First-principles data

Q: What does PET-OMAD-S (machine-learned potential) give for an Al-for-Sn substitution in SnCd$_{2}$S$_{2}$Se (I4mm) (substituted fraction x = 1/5)?
A: The energy of substitution is -1.09 eV.

Q: What does GGA-PBE give for a neutral Ru-site vacancy in ruthenium monoaluminide (R-3m) (biaxially strained by +1% in the (111) plane, supercell of 32 atoms, ruthenium-rich) (remark: doubtful: it includes the strain energy of another functional's geometry)?
A: The ΔE$_{f}$ is 1.51 eV.

Q: What does GGA-PBEsol give for the (001) face of rocksalt manganous oxide (Fm-3m) (17.4 Å thick layer) (remark: not the ground state)?
A: The mean distance to the closest neighbouring atom is 2.156 Å, the film thickness (nucleus to nucleus) is 15.24 Å and the closest atom–atom distance is 2.131 Å.

Task: estimate the DFT-LDA result for the (010) face of zuktamrurite (iron diphosphide) (14.0 Å thick layer) (remark: doubtful: it includes the strain energy of another functional's geometry).
Answer: surface energy γ 2.25 J m-2